We ran r2SCAN on Mo2Ti3HfGe4 (No. 38) and found that its density is 8.320 g/cm³, its mean distance to the nearest neighbour is 2.551 Å, its lattice constant a is 3.603 Å, its lattice constant b is 9.374 Å, its lattice constant c is 9.509 Å and its mean distance from the Ti site to its 6 nearest neighbours is 2.660 Å.
In experiments on Se (P3221), the density is 4810 kg/m³, or 4.81 g/cm³ (grey) and a = 4.36 Å (γ, hexagonal). We ran PBEsol on trigonal selenium and found that its density is 5.438 g/cm³, its mean distance to the nearest neighbour is 2.437 Å, its lattice constant a is 4.039 Å, its lattice constant c is 5.121 Å and its mean distance from the Se site to its 6 nearest neighbours is 2.929 Å.
When SnCoIrMn (No. 216) is calculated with r2SCAN, the density is 12.05 g/cm³, the mean distance to the nearest neighbour is 2.669 Å, the lattice constant a is 6.164 Å and the mean distance from the Sn site to its 8 nearest neighbours is 2.669 Å.
We ran HSE06 on SnZrO4 (No. 25) and found that its density is 6.090 g/cm³, its mean distance to the nearest neighbour is 2.070 Å, its lattice constant a is 6.792 Å, its lattice constant b is 6.826 Å and its lattice constant c is 6.444 Å.